DFT results

Task: estimate the HSE result for LaBi3In4O12 [Pm].
Answer: mixing energy relative to BiInO3 and LaInO3 in the Pnma structure 2.265 meV atom⁻¹

Q: What does HSE give for K2NaGa3Te6 [C2/m] (remark: doubtful: it includes the strain energy of another functional's geometry)?
A: The mixing energy relative to NaGaTe2 and KGaTe2 in the R-3m structure is 5.647 meV atom⁻¹.

Task: estimate the GGA-PBEsol result for the (100) surface of LaSnSe [P4/nmm] (8.4 Å thick film).
Answer: specific surface energy 0.9 J/m²

Task: estimate the r²SCAN+rVV10 result for a neutral Pt-on-Sn antisite (site 2 of 2) in Sn4PtS10 [P-3m1] (45-atom cell, from the pure elements) (remark: doubtful: it includes the strain energy of another functional's geometry).
Answer: E_f 0.0 eV